Computed values

* α-Al2O3 in R-3c, pair made of interstitial H and interstitial H (H_i–H_i), charge +1, spin 1/2, about C1 symmetry, nucleus: Al with 6 O at 1.90 to 1.93 Å and 1 H at 1.98 Å, 1.98 Å from the atom with the most spin: r²SCAN on HSE06 geometries (remark: this charge is never the stable one; the isotropic part lacks core polarization) ²⁷Al Fermi contact coupling A_iso -20.8 MHz, ²⁷Al dipolar hyperfine coupling b (A_∥ = a_iso + 2b) 1.07 MHz
* bixbyite In2O3 in Ia-3, Ru-on-In substitution (RuIn), global-minimum configuration found for each charge state: HSE06 hybrid DFT (remark: not checked against measurements) defect relaxation volume for q = 0 -5.6 Å3
* non-crystalline In-Ga oxide of metal composition In:Ga = 1:5, Ga atom (neighbours O at 1.77, 1.83 and 1.93 Å; H at 1.75 Å; nearest metal Ga at 3.14 Å; 1.75 Å from the defect) with the most spin in its sphere at an O vacancy holding two H (charge +1; as H2; the missing O was bonded to 1 In and 2 Ga; nearest metals Ga at 1.9 Å, Ga at 2.2 Å, In at 2.4 Å, Ga at 3.3 Å and Ga at 3.6 Å): HSE06 on r²SCAN geometries (remark: not checked against measurements; a learned potential made the glass; this method's Ga and In couplings were 30 to 70% too small in two measured radicals; the isotropic part lacks core polarization; this form is never the stable one in HSE06) A_iso(⁶⁹Ga) 1309 MHz, smallest-magnitude principal component of the ⁶⁹Ga HFC tensor 1238 MHz, ⁶⁹Ga hyperfine tensor eigenvalue of second-largest magnitude 1240 MHz, ⁶⁹Ga hyperfine principal value (largest in magnitude) 1449 MHz
* the gas-phase ion-pair formation e⁻ + SiHEt2 → SiEt2⁺ + H⁻ + e⁻: PBE0-D3(BJ)//ωB97X-D3(BJ) (remark: not checked against measurements) reaction threshold energy from thermochemistry at 0 K 9.60 eV
* BMe3 adsorbed on hydroxylated monoclinic HfO2(-111), with 2.3 terminal OH and 2.3 bridging OH per nm², non-dissociative adsorption, θ = 0.76 nm⁻²: rev-vdW-DF2//r²SCAN+rVV10 (remark: not checked against measurements) adsorbate binding energy E_b (more negative = stronger binding) -0.76 eV
* NHNH* dissociation to NHN* + H* at the (110) surface of molybdenum: harmonic transition-state theory on optB88-vdW//rev-vdW-DF2 (remark: the same calculation in rev-vdW-DF2 missed its lab check on barriers) log10(k_1/s⁻¹), forward step, T = 200 °C 2.3, log10(k_1/s⁻¹), forward step, T = 300 °C 4.3, log10(k_1/s⁻¹), forward step, T = 400 °C 5.7, base-10 logarithm of the per-site reverse rate constant in s⁻¹ at 300 °C and unit coverages -1.1, log10 of the reactive sticking coefficient at 300 °C 0.0
* borosilicate glass with four B to 15 Si (modelled as Si30B8O72), reaction Si-O + H2O → Si-OH + H-O of one molecule with one Si-O bond, at one 1.62 Å bond picked for a low transition state, with the attacked Si bonded to 4 O, and the leaving O to 2 Si at an angle of 149° to the bond: rev-vdW-DF2 on r²SCAN+rVV10 geometries (remark: the same calculation in r2SCAN+rVV10 missed its lab check on reaction energies; the glass is a bond-switching model) reaction energy relative to the gas-phase molecule and the pristine glass (negative = exothermic) -0.26 eV
* H–Si(100)(2×1) with one Si–H bond per dimer atom, C atom (in C5H5Ru; bonded to H, 2 C and Ru; one of 5 alike) of the adsorbed product of the step Si-H* + RuCp2 → Si-Ru(C5H5)* + CpH, at a coverage of 0.85/nm²: PBEsol ΔSCF on r²SCAN+rVV10 geometries (remark: not checked against measurements; the product may have lower forms; less sure, as electrons probably drifted into a level that the hole pulls down) core-level C 1s binding-energy shift (relative to C bonded to H, 2 C and Ru in gaseous RuCp2) -0.48 eV
* the reaction CH3CH2OH* → CH3CHOH* + H* on Ru(0001) precovered with 1.9 (EtCp) per nm², 1.59 nm² cell: optB88-vdW//rev-vdW-DF2 (remark: the same calculation in rev-vdW-DF2 missed its lab check on clean surfaces' barriers) forward activation barrier from the adsorbed reactant 1.07 eV, reverse E_a relative to isolated adsorbed products 1.16 eV, E_TS − E(gas-phase reactant) 0.32 eV
* one In atom on free-standing pristine monolayer 1T-HfSe2, at the transition state for passing through: r²SCAN+rVV10 deformation energy of the sheet 5.40 eV
* dissociation step O2(a) → 2 O(a) on Rh(111) bearing an adlayer of 1.9 EtCp per square nanometre, surface cell area 1.57 nm²: harmonic transition-state theory on optB88-vdW//rev-vdW-DF2 (remark: the same calculation in rev-vdW-DF2 missed its lab check on clean surfaces' barriers) log10(k_1/s⁻¹), forward step, T = 200 °C 12.6, log10(k_1/s⁻¹), forward step, T = 300 °C 12.6, log10(k_1/s⁻¹), forward step, T = 400 °C 12.7, base-10 logarithm of the per-site reverse rate constant in s⁻¹ at 300 °C and unit coverages -7.5
* CaHfO3 crystallized in a perovskite lattice, orthorhombic Pnma, fully relaxed, pseudocubic setting with a ≤ b ≤ c: r²SCAN+rVV10 (remark: not checked against measurements; from finite fields, so perhaps 2-3% low) electronic dielectric constant along a 4.01, b-axis optical permittivity 4.09, c-axis electronic dielectric constant 4.09
* low-density non-crystalline InGaZnO4 (mass density 5.53 g/cm³), In atom (bonded to 6 O; 3.40 Å from the defect) at interstitial H (charge -1; as H on metal; nearest metals In at 1.8 Å, In at 2.0 Å, In at 3.3 Å, Zn at 3.4 Å and Ga at 3.4 Å): HSE06 on r²SCAN geometries (remark: such values missed their lab check, which had only other elements; a learned potential made the glass; usually not the lowest form at this charge; the sign means little, as η is near 1) C_Q(¹¹⁵In) 209 MHz
* gaseous PtCl2(CO), name: carbonyldichloroplatinum: binary-encounter-Bethe (BEB) theory on Hartree-Fock orbitals with an ωB97M-V threshold (remark: not checked against measurements; Hartree-Fock's electronic state may differ from DFT's) electron-impact total ionization cross section (TICS) at 100 eV 13.2 Å², electron-impact total ionization cross section (TICS) at 200 eV 10.7 Å², electron-impact total ionization cross section (TICS) at 500 eV 6.45 Å², electron-impact total ionization cross section (TICS) at 1000 eV 3.95 Å²
* clean Si(001)-2×1, with its top layer of As, reaction P (adatom) + As (top layer) → P (top layer) + As (adatom) (an adatom's exchange into the top layer), 2.36 nm² cell: RPBE//r²SCAN+rVV10 (remark: not checked against measurements) reaction energy 0.63 eV, ΔE_rxn, product at the best site found -0.29 eV
* a-In–Ga–Zn–O with cation ratio In:Ga:Zn = 1:1:4, O atom (neighbours Zn at 1.94 Å (which has 4 O), Zn at 1.96 Å (4 O), Zn at 1.97 Å (4 O), Zn at 2.05 Å (5 O)), non-defective cell, melt-quench realization 4: r²SCAN ΔSCF (remark: not checked against measurements; a learned potential made the glass) O 1s core-level binding energy shift relative to the O average in the defect-free film -0.13 eV
* RuI3 adspecies on the Al termination of RuAl(100): detailed balance with unit sticking on RPBE//rev-vdW-DF2 (remark: the same calculation in rev-vdW-DF2 missed its lab check on binding energies; some starts fell apart, so it may be short-lived) log10 of the rate constant for desorption in s⁻¹ at 200 °C -27.7, log10 of the rate constant for desorption in s⁻¹ at 300 °C -19.7, log10 of the rate constant for desorption in s⁻¹ at 400 °C -14.1
* H2* → 2 H* on F-precovered Ir(111) (7.8 F/nm²), surface cell area 1.03 nm²: RPBE//rev-vdW-DF2 reverse E_a relative to isolated adsorbed products 0.22 eV, E_TS − E(gas-phase reactant) -0.37 eV
* fcc Rh(111) / 1 atomic plane of rock-salt TiN(001) / fcc Rh(111) junction, bottom-to-top order, 16:11:16 commensurate interface supercell (surface cells per layer), max. strain 1.6%, layer-to-layer twist of close-packed rows 4°, then 4°, top electrode twinned with respect to the bottom one: r2SCAN meta-GGA (remark: this method missed its lab check; an idealized interface; it has moments that may be an artifact) W_ad between the TiN and the upper Rh 2.24 J m⁻²
* a 3-atom Ru cluster on a free monolayer of MoS2, with one top S in 16 missing, lowest form found, unreacted with the surface: GGA-PBEsol (remark: the same calculation in r2SCAN+rVV10 missed its lab check) E/atom above the bulk metal 2.34 eV, E_b/n relative to isolated gas-phase atoms (positive = bound) 5.43 eV
* zinc-blende SiGe in F-43m, vacancy of Ge, an ordered alloy, net spin 0 μB at charge 0 and 1 μB at charge -1: DD-r²SCAN (remark: the same atoms are lower as another defect; the spin is unsure) configuration-coordinate difference ΔQ between the q = 0 and q = -1 equilibrium geometries 3.40 amu^½ Å, maximum atomic displacement between charge states 0 and -1 0.20 Å
* HfRuSi in P-62m, r2SCAN structure: PBEsol + Boltzmann transport with a constant mean free path (remark: the same calculation in r2SCAN missed its lab check; so anisotropic that a polycrystal's value can lie far from the mean) apparent Hall density at T = 295 K based on the magnitude of the average R_H 1.66 ×10²² cm⁻³, Hall mobility at 295 K divided by the mean free path in nm 2.46 cm² V⁻¹ s⁻¹
* GaN, B-on-Ga substitution (BGa), charge +1, spin 1/2, about C3v symmetry, nucleus: N with 4 Ga at 1.94 to 1.95 Å, 2.98 Å from the atom with the most spin, mean of 3 alike: PBEsol on HSE06 geometries isotropic hyperfine parameter A_iso of ¹⁴N 3.06 MHz, ¹⁴N anisotropic hyperfine constant b (A∥ = a + 2b) 2.96 MHz, e²Qq/h (¹⁴N) 0.28 MHz, ∫(ρ↑ − ρ↓) dV over the atom's Voronoi cell 0.055 electrons
* bare α-quartz SiO2(0001), closed by siloxane bridges, reaction SiMe3(NMe2) → SiMe3* + NMe2* (dissociative adsorption), 1.44 nm² surface cell: HSE06-D3(BJ)//r²SCAN+rVV10 (remark: r2SCAN+rVV10 missed its lab check on barriers; may be largely strain) surface reaction barrier from the adsorbed reactant, E_act 3.53 eV, saddle-point energy relative to the separated reactants 2.93 eV, reverse barrier 0.11 eV, overall energy barrier (largest rise from any state to a later one) 3.53 eV
* reaction Mo((CH3)3CN)2(N(CH3)2)2* → Mo(CH3C(CH2)(CH3)N)((CH3)3CN)(N(CH3)2)2* + H* on Si-terminated tetragonal MoSi2(112): harmonic transition-state theory on rev-vdW-DF2 (remark: this method missed its lab check on barriers) log10(k_1/s⁻¹), forward step, T = 200 °C -6.2, log10(k_1/s⁻¹), forward step, T = 300 °C -2.9, log10(k_1/s⁻¹), forward step, T = 400 °C -0.6, base-10 logarithm of the per-site reverse rate constant in s⁻¹ at 300 °C and unit coverages -6.7, log10 of the reactive sticking coefficient at 300 °C -0.2
* amorphous In-Zn oxide (In:Zn = 2:1), O atom (bonded to 1 In and 2 Zn at 1.86 to 2.10 Å), defect-free, quenched sample 2: r2SCAN meta-GGA (remark: such values missed their lab check; a learned potential made the glass) NQCC C_Q for ¹⁷O 4.50 MHz, EFG tensor asymmetry 0.30
* Si27C18O45H54 model of porous organosilicate glass (SiCOH) with two methyls for every three silicon atoms, one CH4 molecule, lowest-energy solute site in one amorphous cell, centred 2.55 Å from the nearest atom of the solute-free host, minimum solute–host separation r(H–H) = 2.34 Å: PBE0-D3(BJ) on r²SCAN+rVV10 geometries (remark: not checked against measurements; the glass is a bond-switching model) solution energy E_sol (gas-phase reference, negative = bound) -0.23 eV
* reaction cyclo[CH(SiH2)CHCHCHCH]* → (Cp)* + SiH2* on Sc/Si-terminated ScSi(010) (axes c < a < b): harmonic transition-state theory on rev-vdW-DF2 (remark: this method missed its lab check on barriers; the program warned about an electronic state) log10(k_1/s⁻¹), forward step, T = 200 °C 10.2, log10(k_1/s⁻¹), forward step, T = 300 °C 10.7, log10(k_1/s⁻¹), forward step, T = 400 °C 11.0, base-10 logarithm of the per-site reverse rate constant in s⁻¹ at 300 °C and unit coverages 2.5
* pair of neutral Tc and Sb atoms in vacuum, lowest-energy spin-unrestricted solution found: scalar-relativistic r²SCAN (remark: spin-contaminated, so the true ground state's may differ) net number of unpaired spins at a separation of 1.4 Å 0.00, net number of unpaired spins at a separation of 2.2 Å 4, net number of unpaired spins at a separation of 2.4 Å 4
* SiHMe3 adsorbed on Ge(100)-(2×1), with one Cl on each dimer atom, coverage 0.78 per nm², intact: r²SCAN+rVV10 surface deformation energy 0.00 eV, adsorbate distortion energy 0.00 eV, interaction energy of the deformed adsorbate and surface -0.27 eV, nonlocal correlation contribution to the adsorption energy (dispersion) -0.19 eV
* unsupported (011) nanosheet comprising 8 cationic layers of orthorhombic Pca21-Hf0.5Zr0.5O2, polar axis c, Hf and Zr in alternate planes, at -1.5% biaxial strain, with 1 × (OH⁻ added on the positive face and H⁺ added on the negative face) per 36 Å² cell: one-shot HSE06 on r²SCAN+rVV10 orbitals and geometries (remark: not checked against measurements; sensitive to the arrangement of H; the k-mesh can miss a band edge) ionisation energy of the positively polarised face 7.66 eV, ionisation energy at the polarisation's negative face 6.74 eV, electron affinity (positive polarization face) 2.33 eV, electron affinity χ of the negatively poled surface 1.40 eV, calculated electronic band gap (counting any surface states) 5.34 eV
* fluorinated silica glass (SiOF) at 7 at.% F (simulated as Si36F8O68), reaction Si-F + H2 → Si-H + HF of one molecule with one Si-F bond, at one Si–F bond of length 1.58 Å chosen for an energetically low product, with nearest neighbours 1 F and 3 O for the attacked atom and 1 Si for the leaving atom: r²SCAN+rVV10 (remark: barely checked against measurements; the glass is a bond-switching model; probably about 0.2 eV too low, to judge by coupled cluster on molecules) E(TS) − E(free molecule) − E(empty glass) 2.80 eV, activation barrier ΔE‡ referenced to the molecule's most stable precursor state at the bond 2.73 eV